* cobalt metal (Co) (P63/mmc), cleavage through a sheet of Au on Co sites in the (0001) plane, 4.78 Au per nm² or 1 per 4 primitive cells of the plane, neutral cell, cut between atomic planes 1.98 Å apart: r2SCAN on rescaled PBEsol geometries (remark: not checked against measurements) change in unrelaxed cleavage energy per Au atom with respect to the pristine crystal -0.90 eV, σ_max of the rigid traction–separation curve (estimated at the PBEsol peak position) 29.3 GPa, estimated change in peak cohesive stress (σ_max − σ_max,pure)/σ_max,pure at the PBEsol peak-traction opening -15.6 %